{"formula": "Mo(110), with half a layer of O in threefold hollows (2×1)", "case": "surface Mo atom (bonded to O and 10 Mo, and to Cl of the adsorbate; 1.1 Å below the adsorbate-free surface's top heavy atom; one of 2 alike) beside reacted SiHCl3 (split into Cl2HSi (on O) and Cl (on Mo)), coverage 0.89 per nm²", "xc": "r²SCAN ΔSCF on r²SCAN+rVV10 geometries", "remark": "its lab check passed, but had no case like this; other products may be lower", "Mo 3d5/2 core-level binding energy relative to E_F (calibrated against one experimental peak) [eV]": 228.10, "Mo 3d5/2 binding energy shift relative to the substrate peak [eV]": 0.21, "Mo 3d5/2 CLS in the initial-state approximation, relative to the substrate peak [eV]": 0.36, "final-state (screening) contribution to the Mo 3d5/2 binding energy shift from the substrate line [eV]": -0.15}